Formula, Space group, System, Method, Remark, Result
"wz-CdSe (P6_3mc) with 2.78% Ga substitution on the Cd sublattice, 4.9×10²⁰ cm⁻³", -, "neutral dopants in a periodic supercell, lattice constants fixed at the undoped r2SCAN+rVV10 values, without SOC", HSE06 on r2SCAN geometries, not checked against measurements, ratio of free-electron concentration to dopant concentration 1; calculated forbidden energy gap of the dopant-free host 1.559 eV
"InN (10-10) surface, otherwise clean", -, "reaction Al(CH3)3(g) + NH2* → NH(Al(CH3)2)* + CH4(g) (exchange with a surface group; the two bonds swap partners) at a surface In atom, next to an H-covered N atom, in-plane cell area 1.61 nm²", r2SCAN+rVV10, the surface rearranged as it relaxed, Al-N bond length of the newly formed bond in the product 1.96 Å
ZrHfO4, Pc, "Co incorporated on the Hf sublattice, polar orthorhombic phase, Hf and Zr in alternate (001) planes, charge -3, spin 1, about C1 symmetry, nucleus: O with 2 Zr at 1.97 to 2.04 Å, 1 Co at 2.02 Å and 1 Hf at 2.88 Å, 2.02 Å from the atom with the most spin", HSE, "the sign means little, as η is near 1", ¹⁷O quadrupole coupling constant -1.59 MHz; nuclear quadrupole coupling asymmetry η 0.91
bare hexagonal La2O3(0001) surface, -, "Cl atom (in Cl4Si2; bonded to Si, and to La of the surface; one of 2 alike) of reacted Si2Cl6 (split into Cl4Si2 (on La and O) and 2 × Cl (on La)), areal coverage of 0.83 per square nanometer", PBEsol ΔSCF on r2SCAN+rVV10 geometries, "not checked against measurements; other products may be lower; a little less sure, as it converged slowly", Cl 2p3/2 binding energy minus that of Cl bonded to Si in gaseous Si2Cl6 -2.24 eV
gas-phase ligand metathesis Pt(acac)2 + BCl3 → Pt(acac)Cl + BCl2OC(CH3)(CHC(CH3)(O)), -, acac: acetylacetonate, PBE0-D3(BJ)//ωB97X-D3(BJ), not checked against measurements, H(TS) − ΣH(isolated starting reactants) at 298 K for step 1 of 2 on the singlet path 30.4 kJ mol⁻¹
monoclinic ZrO2, P21/c, "Os incorporated on the Zr sublattice, charge 0, spin 1, about C1 symmetry, nucleus: Zr with 7 O at 2.06 to 2.33 Å, 3.36 Å from the atom with the most spin", PBEsol on HSE06 geometries, hardly checked against measurements for such a metal; the isotropic part lacks core polarization, ⁹¹Zr dipolar hyperfine term T (A∥ = a_iso + 2T) -0.81 MHz
MgZnO2 (Pmc21) with In on 12.5% of the Mg sites (2.6×10²¹ cm⁻³), -, "ordered alloy, periodic array of neutral dopants, at the undoped r2SCAN lattice, no spin-orbit coupling", HSE06 on r2SCAN geometries, this method missed its lab check, "a-axis optical effective mass of the pure host with the Fermi level rigidly shifted to give the same electron density 0.567 m_0; b-axis optical mass m*_opt (undoped host, rigid bands, same electron concentration) 0.584 m_0; m_opt,∥c (undoped host, RBA, matched electron concentration) 0.574 m_0"
ZnGaInO4, P2/m, "antisite Zn on the Ga sublattice adjacent to Sn incorporated on the Ga sublattice, Ga and Zn ordered in rows, charge +1, spin 1/2, about C1 symmetry, nucleus: O with 1 Ga at 1.94 Å and 2 Zn at 2.06 to 2.11 Å, with the most spin", DD-PBE0 on HSE06 geometries, -, isotropic ¹⁷O HFCC -52.6 MHz; ¹⁷O dipolar hyperfine coupling T (A∥ = a_iso + 2T) -121 MHz; ¹⁷O quadrupole coupling constant -12.2 MHz; Voronoi spin population of the atom 0.793 electrons
the aqueous equilibrium [Bi(H2O)8]³⁺ + Br⁻ ⇌ [BiBr(H2O)7]²⁺ + H2O, -, -, PBE0-D3(BJ)/SMD//B3LYP-D4 with no outer waters, the same calculation in ωB97M-V/SMD missed its lab check; the method's mean absolute error on like measurements is 10.0 log units, log K for binding at 25 °C 10.0
bilayer of GaSe-type Ga2SeTe (Se-Ga-Ga-Te from the bottom) on SnSe2 with its upper layer shifted 1/6 of the cell's long diagonal from AbC CaaC stacking, -, "planes lettered upward from the bottom, anions in caps, common lattice by strain, AbC AbbA at slide fraction 1/3", r2SCAN+rVV10, not checked against measurements, energy relative to AbC AbbA stacking 53.67 meV per unit cell; vdW gap d_vdW (atomic plane to atomic plane) 3.607 Å; electrostatic potential offset between vacuum plateaus (top minus bottom) 400.2 mV
SiH3(NMe2) adsorbed on bare Re(0001), -, "coverage 0.95 per nm², intact", vdW-DF2, the same calculation in r2SCAN+rVV10 missed its lab check, adsorption energy E_ads (negative = exothermic) -1.73 eV
"thermal ALD of Pt on Pt(111) from Pt(CH2CHCH2)2, then HCOOH", -, "doses: 10 Pa for 2 s then 100 Pa for 10 s, with 5 s purges", a mean-field microkinetic model on rev-vdW-DF2 (worse than guessing on published processes), "this model missed its lab check; the precursor already loosens a ligand as it lands; the model has no sink for the precursor's carbon, so any that stays limits growth; unlimited, CVD-like growth from an endless supply of gas, with solid C favoured", net growth per cycle (GPC) of Pt at 100 °C 63 atoms/nm²; net growth per cycle (GPC) of Pt at 200 °C 15000 atoms/nm²; net growth per cycle (GPC) of Pt at 400 °C 20 atoms/nm²
(CH2)_Te in free-standing monolayer 2H-MoTe2, -, -, HSE, "such sites, shapes and spins missed their lab check", "M_tot (spin only, q = 0) 0.0 Bohr magnetons"
reaction Ir(MeCp)(chd)* → Ir(cyclo[C(CH2)CHCHCHCH])(chd)* + H* on Ir(100), -, "chd: 1,3-cyclohexadiene", r2SCAN+rVV10//rev-vdW-DF2, "the same calculation in rev-vdW-DF2 missed its lab check; an adsorbate's ring lies on the surface, and has nearly left its metal", "forward barrier E_a,fwd, referenced to the adsorbed reactant 0.74 eV"
"orthorhombic antipolar ZrO2 (space group No. 61, Pbca) containing uncompensated oxygen vacancies on 3.12% of the O sublattice", -, "in-plane lattice fixed to that of the (111)-oriented polar phase under -2% biaxial strain, own lowest-energy orientation, Zr32O62 supercell", HSE06 on r2SCAN+rVV10 geometries, not checked against measurements, "HOMO energy relative to the polar Pca2_1 film, anion-aligned 0.19 eV; conduction-band-minimum shift from the polar Pca21 film's value, anion-aligned -0.18 eV"
the aqueous cleavage of the Si-O bond of SiF3-OSi(OSiH3)3 (a cluster model of SiO2) by water (helped by H3PO4), -, "3 further explicit waters, etchant at 1 mol/L, associative path", PBE0-D3(BJ)/SMD//B3LYP-D4, "this method missed its lab check; in ωB97M-V/SMD it lies below a neighboring minimum, so is no barrier from that side", "ΔG(TS3, 2 H transfers) vs. separated reactants at 25 °C 23.2 kJ mol⁻¹"